Simulation summary

Task: estimate the HISS result for Sc4BiSb3Se4 [I4mm].
Answer: mean atomic volume 24.3 Å³/atom

Q: What does r²SCAN give for Fe$_4$SbAs [#74]?
A: The mean atomic volume is 15.3 Å³/atom.